Simulation summary

Yb3P6O6N8 (P-3), at 600 kelvin; r2SCAN; third- to second-order force ratio F_3/F_2 in percent at classical thermal displacements 18; 4ph percentage of the scattering rate of heat-carrying modes 17; 100 × κ_C/(κ_P + κ_C) 54
Mn2CoSb (Imm2); r2SCAN; average on-site force constant of Mn 102 N/m; average on-site force constant of Co 55 N/m; average on-site force constant of Sb 146 N/m
hexagonal cadmium telluride; HSE06 + spin-orbit coupling; intrinsic carrier concentration at 900 K 4.2e+15 cm⁻³
Fe3(BO3)F3 (P63/m); r²SCAN+U (remark: without LO-TO splitting); highest-frequency Γ mode without LO–TO splitting 1305 1/cm